short-circuited SrRuO3/BaTiO3/SrRuO3 (001) capacitor with a tetragonal P4mm film and RuO2-terminated electrodes, 21 cation-containing layers, BaO facing the electrodes, cubic SrRuO3 perovskite strained into registry with the film, atomically abrupt, monodomain; TASK on r2SCAN+rVV10 geometries (remark: the same calculation in r2SCAN+rVV10 missed its lab check; sensitive to spin; a band edge is near the Fermi level in r2SCAN+rVV10, so carriers may spill into the film; includes any change in the interface's bonding); ferroelectric modulation of the electron barrier height (polarisation away from minus towards the electrode) 0.95 eV
a shorted capacitor of polar (Pca21) Hf0.5Zr0.5O2 (001) between Mo(110) electrodes, 8 cation planes thick, ordered alloy, bcc Mo strained to fit the film, abrupt single-domain model, polarization counted from cubic fluorite, with La in place of all the outermost cations and 1/2 O removed for each outermost cation at its top interface, at the bottom electrode; r2SCAN+rVV10 (remark: this method missed its lab check; includes any change in the interface's bonding); ferroelectric modulation of the electron barrier height (polarisation away from minus towards the electrode) 0.12 eV; ferroelectric modulation of the electron barrier height after scaling to a thick film (polarisation away from minus towards the electrode) 0.14 eV; λ_eff of the electrode/film interface 0.011 Å
a shorted capacitor of wurtzite AlN (0001) between SrO-ended SrIrO3(001) electrodes, 8 cation planes thick, cubic perovskite SrIrO3 strained to fit the film, abrupt single-domain model; r2SCAN+rVV10 (remark: this method missed its lab check; an electrode reconstructed; carriers spilled into the film in r2SCAN+rVV10, so barriers and fields reflect a pinned band edge, not the interface; includes any change in the interface's bonding); ferroelectric modulation of the electron barrier height (polarisation away from minus towards the electrode) 3.02 eV; ferroelectric modulation of the electron barrier height after scaling to a thick film (polarisation away from minus towards the electrode) 3.46 eV; λ_eff of the electrode/film interface 0.113 Å
Ir(111)/wz-GaN(0001)/Ir(111) heterostructure under short-circuit conditions, ferroelectric: 8 cation layers, single domain, electrodes: FCC Ir strained to the ferroelectric, interfaces: abrupt; PBEsol on r2SCAN+rVV10 geometries (remark: the same calculation in r2SCAN+rVV10 missed its lab check; includes any change in the interface's bonding); ferroelectric modulation of the electron barrier height (polarisation away from minus towards the electrode) -0.53 eV
WZ GaN(0001) between Ti-terminated TiB2(0001) plates with no voltage across them, 8 cation layers thick, AlB2-type TiB2 strained to match the film, abrupt interfaces, single domain; PBEsol with a finer k-mesh on r2SCAN+rVV10 geometries (remark: the same calculation in r2SCAN+rVV10 missed its lab check; the electrode is strained by up to 5.2%; carriers spilled into the film in r2SCAN+rVV10, so barriers and fields reflect a pinned band edge, not the interface; includes any change in the interface's bonding); ferroelectric modulation of the electron barrier height (polarisation away from minus towards the electrode) -0.88 eV
short-circuited Ru(0001)/wurtzite AlN(0001)/Ru(0001) capacitor, 12 cation planes thick, hcp Ru strained to fit the film, abrupt single-domain model; LDA on r2SCAN+rVV10 geometries (remark: the same calculation in r2SCAN+rVV10 missed its lab check; sensitive to the k-mesh; includes any change in the interface's bonding); ferroelectric modulation of the electron barrier height (polarisation away from minus towards the electrode) -0.18 eV
polar Pca2_1 Hf0.5Zr0.5O2(001) slab between the (110) faces of two tungsten electrodes shorted together, 8 cation planes thick, ordered alloy, bcc W strained to fit the film, abrupt single-domain model, polarization counted from cubic fluorite, with 1/2 N added for each outermost cation at its top interface, at the top electrode; TASK on r2SCAN+rVV10 geometries (remark: the same calculation in r2SCAN+rVV10 missed its lab check; includes any change in the interface's bonding); ferroelectric modulation of the electron barrier height (polarisation away from minus towards the electrode) -0.03 eV
short-circuited MoN(0001)/Pca2_1-HfO2(111)/MoN(0001) heterostructure with each electrode terminated by its Mo plane, 6 cation layers thick, NiAs-type MoN strained to match the film, abrupt interfaces, single domain, polarization referenced to cubic fluorite; r2SCAN+rVV10 (remark: this method missed its lab check; the electrode is strained by up to 5.9%; includes any change in the interface's bonding); ferroelectric modulation of the electron barrier height (polarisation away from minus towards the electrode) 0.09 eV; ferroelectric modulation of the electron barrier height after scaling to a thick film (polarisation away from minus towards the electrode) 0.10 eV; λ_eff of the electrode/film interface 0.013 Å
a shorted capacitor of wurtzite AlN (0001) between Ti-ended TiN(111) electrodes, 12 cation planes thick, rock-salt TiN strained to fit the film, abrupt single-domain model; r2SCAN+rVV10 (remark: this method missed its lab check; sensitive to spin; includes any change in the interface's bonding); ferroelectric modulation of the electron barrier height (polarisation away from minus towards the electrode) -0.38 eV; ferroelectric modulation of the electron barrier height after scaling to a thick film (polarisation away from minus towards the electrode) -0.37 eV; λ_eff of the electrode/film interface -0.012 Å
short-circuited TaC(111)/Pca2_1-HfO2(001)/TaC(111) heterostructure with each electrode terminated by its Ta plane, t_FE = 8 cation layers, B1-TaC strained to the FE lattice, abrupt monodomain model, P vs. cubic fluorite; spin-polarized r2SCAN+rVV10 on geometries relaxed without spin (remark: the same calculation in r2SCAN+rVV10 missed its lab check; includes any change in the interface's bonding); ferroelectric modulation of the electron barrier height (polarisation away from minus towards the electrode) -0.64 eV
FE PbTiO3 (tetragonal, P4mm, (001) orientation) contacted on both sides by TiN(001) electrodes shorted together, 16 cation planes thick, ending in TiO2 below and PbO above, rock-salt TiN strained to fit the film, abrupt single-domain model, at the bottom electrode; r2SCAN+rVV10 (remark: this method missed its lab check; the electrode is strained by up to 8.1%; sensitive to the k-mesh; carriers spilled into the film in r2SCAN+rVV10, so barriers and fields reflect a pinned band edge, not the interface; includes any change in the interface's bonding); ferroelectric modulation of the electron barrier height (polarisation away from minus towards the electrode) 0.26 eV; ferroelectric modulation of the electron barrier height after scaling to a thick film (polarisation away from minus towards the electrode) 0.28 eV; λ_eff of the electrode/film interface 0.013 Å
a shorted capacitor of polar (Pca21) Hf0.5Zr0.5O2 (111) between Ru(0001) electrodes, 6 cation planes thick, ordered alloy, hcp Ru strained to fit the film, abrupt single-domain model, polarization counted from cubic fluorite, with La in place of all the outermost cations and 1/2 O removed for each outermost cation at its top interface, at the top electrode; LDA on r2SCAN+rVV10 geometries (remark: the same calculation in r2SCAN+rVV10 missed its lab check; includes any change in the interface's bonding); ferroelectric modulation of the electron barrier height (polarisation away from minus towards the electrode) 0.25 eV
short-circuited HfN(111)/Pca2_1-Hf0.5Zr0.5O2(001)/HfN(111) heterostructure with each electrode terminated by its Hf plane, abrupt monodomain MFM stack, ordered alloy of 8 cation layers, rs-HfN strained to the ferroelectric's lattice, P with respect to cubic fluorite; LDA on r2SCAN+rVV10 geometries (remark: the same calculation in r2SCAN+rVV10 missed its lab check; the electrode is strained by up to 5.3%; includes any change in the interface's bonding); ferroelectric modulation of the electron barrier height (polarisation away from minus towards the electrode) 0.26 eV
TaN/Al0.75Sc0.25N/TaN stack in short circuit ((0001)-oriented wurtzite film, N-terminated (111) electrodes), 8-cation-layer film, minority cations ordered in zigzag chains, NaCl-type TaN electrodes strained to the film's lattice, monodomain, sharp interfaces; LDA on r2SCAN+rVV10 geometries (remark: the same calculation in r2SCAN+rVV10 missed its lab check; an electrode reconstructed; includes any change in the interface's bonding); ferroelectric modulation of the electron barrier height (polarisation away from minus towards the electrode) -0.38 eV
a shorted capacitor of tetragonal (P4mm) KNbO3 (001) between Rh-ended RhAl(001) electrodes, 17 cation planes thick, ending in NbO2, CsCl-type RhAl strained to fit the film, abrupt single-domain model; LDA on r2SCAN+rVV10 geometries (remark: the same calculation in r2SCAN+rVV10 missed its lab check; the electrode is strained by up to 5.6%; sensitive to the k-mesh; carriers spilled into the film in r2SCAN+rVV10, so barriers and fields reflect a pinned band edge, not the interface; includes any change in the interface's bonding); ferroelectric modulation of the electron barrier height (polarisation away from minus towards the electrode) 0.34 eV
polar tetragonal (P4mm) PbTiO3(001) slab between the (001) faces of two short-circuited chromium electrodes, single-domain PbO-terminated slab, 17 cation layers thick, bcc Cr constrained to the slab's in-plane lattice, abrupt contacts; LDA on r2SCAN+rVV10 geometries (remark: the same calculation in r2SCAN+rVV10 missed its lab check; carriers spilled into the film in r2SCAN+rVV10, so barriers and fields reflect a pinned band edge, not the interface; includes any change in the interface's bonding); ferroelectric modulation of the electron barrier height (polarisation away from minus towards the electrode) -0.15 eV
short-circuited Co(0001)/wurtzite Al0.75Sc0.25N(0001)/Co(0001) capacitor, single-domain film 8 cation planes thick, atomically sharp interfaces, less abundant cation ordered in zigzag chains, hexagonal close-packed cobalt strained to match the film; RPBE on r2SCAN+rVV10 geometries (remark: the same calculation in r2SCAN+rVV10 missed its lab check; an electrode reconstructed; includes any change in the interface's bonding); ferroelectric modulation of the electron barrier height (polarisation away from minus towards the electrode) -0.28 eV
a shorted capacitor of wurtzite Al0.67Sc0.33N (0001) between Mo(110) electrodes, 8 cation planes thick, ordered alloy with zigzag chains of the rarer cation, bcc Mo strained to fit the film, abrupt single-domain model, with 1 N added for each outermost cation at its top interface, at the top electrode; RPBE on r2SCAN+rVV10 geometries (remark: the same calculation in r2SCAN+rVV10 missed its lab check; an electrode reconstructed; includes any change in the interface's bonding); ferroelectric modulation of the electron barrier height (polarisation away from minus towards the electrode) 0.07 eV
polar tetragonal (P4mm) BaTiO3(001) slab between the (001) faces of two short-circuited platinum electrodes, 13 cation planes thick, ending in TiO2, fcc Pt strained to fit the film, abrupt single-domain model; spin-polarized r2SCAN+rVV10 on geometries relaxed without spin (remark: the same calculation in r2SCAN+rVV10 missed its lab check; carriers spilled into the film in r2SCAN+rVV10, so barriers and fields reflect a pinned band edge, not the interface; includes any change in the interface's bonding); ferroelectric modulation of the electron barrier height (polarisation away from minus towards the electrode) 0.53 eV
short-circuited SrNbO3/PbZr0.5Ti0.5O3/SrNbO3 (001) capacitor with a tetragonal P4mm film and SrO-terminated electrodes, 17 cation planes thick, ending in (Zr,Ti)O2, ordered alloy, cubic perovskite SrNbO3 strained to fit the film, abrupt single-domain model; TASK on r2SCAN+rVV10 geometries (remark: the same calculation in r2SCAN+rVV10 missed its lab check; sensitive to the k-mesh; carriers spilled into the film in r2SCAN+rVV10, so barriers and fields reflect a pinned band edge, not the interface; includes any change in the interface's bonding); ferroelectric modulation of the electron barrier height (polarisation away from minus towards the electrode) 1.00 eV
short-circuited Rh/o-HfO2/Rh heterostructure (polar Pca2_1 phase, all layers (111)-oriented), 6-cation-layer monodomain film, abrupt interfaces, face-centered cubic rhodium strained to match, cubic fluorite as the polarization reference; PBEsol with a finer k-mesh on r2SCAN+rVV10 geometries (remark: the same calculation in r2SCAN+rVV10 missed its lab check; includes any change in the interface's bonding); ferroelectric modulation of the electron barrier height (polarisation away from minus towards the electrode) -0.09 eV
short-circuited SrIrO3/PbZr0.5Ti0.5O3/SrIrO3 (001) capacitor with a tetragonal P4mm film and SrO-terminated electrodes, 17 cation planes thick, ending in (Zr,Ti)O2, ordered alloy, cubic perovskite SrIrO3 strained to fit the film, abrupt single-domain model; PBEsol on r2SCAN+rVV10 geometries (remark: the same calculation in r2SCAN+rVV10 missed its lab check; sensitive to spin; a band edge is near the Fermi level in r2SCAN+rVV10, so carriers may spill into the film; includes any change in the interface's bonding); ferroelectric modulation of the electron barrier height (polarisation away from minus towards the electrode) 1.92 eV
short-circuited Al/o-ZrO2/Al heterostructure (polar Pca2_1 phase, all layers (111)-oriented), 6-cation-layer monodomain film, abrupt interfaces, face-centered cubic aluminum strained to match, cubic fluorite as the polarization reference; TASK on r2SCAN+rVV10 geometries (remark: the same calculation in r2SCAN+rVV10 missed its lab check; includes any change in the interface's bonding); ferroelectric modulation of the electron barrier height (polarisation away from minus towards the electrode) -0.16 eV
short-circuited Pd/o-Hf0.5Zr0.5O2/Pd heterostructure (polar Pca2_1 phase, all layers (111)-oriented), film thickness 6 cation planes, chemically ordered alloy, face-centered cubic palladium strained in-plane to match the film, atomically sharp interfaces, single-domain state, P measured from cubic fluorite; LDA on r2SCAN+rVV10 geometries (remark: the same calculation in r2SCAN+rVV10 missed its lab check; includes any change in the interface's bonding); ferroelectric modulation of the electron barrier height (polarisation away from minus towards the electrode) 0.16 eV